Computed values

β-PbO (Pbcm) by HSE06+D3 -> largest Pb–ligand distance in the first coordination shell 2.463 angstrom